First-principles data

With LDA, we obtain for beta-NiMn (ε$_{biax}$ = -2% in the (001) plane) a density of states within about 0.2 eV of the Fermi level of 0.668 states/eV per atom, a mean Fermi velocity of 3.892 10⁵ m/s, a spin polarisation near the Fermi level of -55.36 %, a largest spin moment on one atom of 3.578 μB and a mean in-plane stress, positive in tension of -0.044 GPa.
Calculations on Ru$_{2}$Co$_{3}$Au$_{3}$ (P4mm) with MS2 yield a density of states within about 0.2 eV of the Fermi level of 0.922 states/eV per atom, a spin polarisation near the Fermi level of -32.89 % and a largest spin moment on one atom of 2.099 μB.
Calculations on TiVO$_{4}$ (I$\bar{4}$m2) with GGA-PBEsol yield a density of states within about 0.2 eV of the Fermi level of 0.528 states/eV per atom, a spin polarisation near the Fermi level of 94.57 % and a largest spin moment on one atom of 0.937 μB.
Calculations on CoNiB2 (P21/m) with r²SCAN yield a density of states within about 0.2 eV of the Fermi level of 0.435 states/eV per atom.